r²SCAN+rVV10 predicts that the band of the antisymmetric Si-C stretch of CH3 bonded to Si (mixed with the rock of CH3 bonded to Si; one mode per cell) at the reacting site after the step O-H* + SiMe3(NMe2) → O-SiMe3* + HNMe2 on α-quartz SiO2(10-10) slab with vicinal silanols at 7.6 per nm² (1.3 nm² per periodic cell) (remark: the product may have lower forms; less sure, as it couples to atoms that were held) has an assigned motion's contribution to the vibrational band of 40 %.

HISS predicts that a substitutional scandium impurity at the hafnium site complexed with interstitial copper in monoclinic HfO2 [P21/c] (total magnetic moment 0 μB for q = +2 and 1 μB for q = +1) (remark: the host also self-traps holes; such values missed their lab check) has a vertical optical ionization energy, hole to the valence band, initial charge state +2 of 2.42 eV.